Calculated properties

orthorhombic scandium tungstate in Pbcn by r2SCAN => calculated minimum vertical gap between the valence and conduction bands 4.70 eV, calculated band gap with SOC 4.60 eV
orthorhombic C6H12Cl2GeSe2 in Cmc21 by r2SCAN+rVV10 => dNN(C–H) 1.09 Å, dNN(C–Se) 1.97 Å, dNN(Ge–Cl) 2.30 Å
tetragonal Ca2MgGe2 in P4/mbm by r2SCAN => absorptive part of the interband relative permittivity at 3 eV 15, absorptive part of the interband relative permittivity at 5 eV 5.1
triclinic C16H17ClO in P-1 by r2SCAN+SOC => magnitude of the valence-band spin splitting 0.00 meV, valence-band spin-splitting constant 0.00 eV Å, SOC-induced conduction-band spin splitting 0.00 meV, coefficient α of the linear-in-k spin splitting in the conduction band 0.00 eV Å
LaMnO3 in P63/mmc by r2SCAN+U => avg. Bader charge (La) 2.17 e, avg. Bader charge (Mn) 1.75 e, avg. Bader charge (O) -1.31 e
rhombohedral LaNi2Ge in R-3m by r2SCAN => mean Bader atomic volume of lanthanum 22.7 Å^3, mean Bader atomic volume of nickel 15.3 Å^3, mean Bader atomic volume of germanium 18.7 Å^3
cubic Pr6Mg23C in Fm-3m by r2SCAN => number of electrons in occupied 5d states per Pr atom 2.7, centre of gravity of the occupied Pr 5d states with respect to the Fermi energy -1.23 eV, number of electrons in occupied 2p states per C atom 3.2, centre of gravity of the occupied C 2p states with respect to the Fermi energy -1.81 eV
tetragonal ScPd5Ga in P4/mmm by r2SCAN => volume per atom 16.0 Å³ per atom
monoclinic Li3TbY2S6 in C2/m by HSE06 (remark: 4f levels left out) => calculated band gap 2.87 eV
tetragonal BaRh2Sn2 in I4/mmm by r2SCAN => reflectance trough wavelength 670 nm, reflectivity at the dip 46 %
orthorhombic Ni6ZnB3 in Cmc21 by r2SCAN => formation energy per atom -0.20 eV atom⁻¹
orthorhombic BaCuCrS3 in Cmcm by r2SCAN shifted to the HSE06 gap => zero-frequency electronic refractive index 2.91, ion-clamped dielectric constant 8.47, refractive index at a wavelength of 589 nm 2.92, zero-frequency electronic birefringence Δn(0) 0.415, birefringence value (Δn) at λ = 589 nm 0.574, direct-transition absorption onset at α = 1 × 10⁴ cm⁻¹ 1.20 eV
monoclinic Sc6CS5 in C2/m by r2SCAN => ε′(633 nm) -0.87, ε″(633 nm) 3.4
ScMg2Ga3 in P4/mmm by r2SCAN => ε′(633 nm) -12, ε″(633 nm) 25
La2ScAlO6 in P21/c by r2SCAN => bulk modulus 178 GPa
tetragonal Sc5CoRh4 in P4/mmm by r2SCAN => number of electrons in occupied 3d states per Sc atom 1.8, centre of gravity of the occupied Sc 3d states with respect to the Fermi energy -2.49 eV, number of electrons in occupied 3d states per Co atom 7.9, centre of gravity of the occupied Co 3d states with respect to the Fermi energy -1.93 eV, number of electrons in occupied 4d states per Rh atom 8.4, centre of gravity of the occupied Rh 4d states with respect to the Fermi energy -2.90 eV